First-principles data

We ran r2SCAN+rVV10 on the (011) surface of NaTeO3F [P2_1/c] and found that its E_vac − E_VBM is 7.3 eV.